Calculated properties

4-atom Sn cluster on bare β-Si<sub>3</sub>N<sub>4</sub>(0001), most stable flat-lying geometry; r2SCAN+rVV10 (remark: the surface is metastable, as it has a lower form); min. d(Sn–Sn), intracluster 3.26 Å; distance to the nearest surface N atom 2.13 Å; cluster charge by Bader (QTAIM) partitioning 2.69 e; net spin magnetisation of the cluster by Hirshfeld partitioning 0.0 μB; cluster–substrate binding energy excluding the relaxation of the detached cluster (positive = bound) 12.68 eV